Simulation summary

crystal; system; method; remark; ΔE_ads before reaction (negative if bound) [eV]; reaction energy after desorption of the gaseous product, relative to the separated reactants [eV]; ΔE_rxn from the separated reactants to the adsorbed products, prior to desorption [eV]; desorption energy of the gaseous product [eV]
hydrogen-terminated Si(110) surface; "reaction Si2H6(g) + H* → SiH3* + SiH4(g) (exchange with a surface group; the molecule's Si atom gives one of its own H atoms to the leaving group, and takes the surface's) at a surface Si atom, lateral cell area of 1.25 nm²"; rev-vdW-DF2//r2SCAN+rVV10; not checked against measurements; -0.24; -0.22; -0.38; 0.17